Compound; Case; Theory; Remark; C_Q(⁶⁷Zn) [MHz]
a-InGaZnO4 model prepared by cooling at 270 K/ps; Zn atom (bonded to 4 O at 1.91 to 2.13 Å), defect-free, quenched sample 8; HSE06 on r²SCAN geometries; "such values missed their lab check; a learned potential made the glass; the sign means little, as η is near 1"; 26.0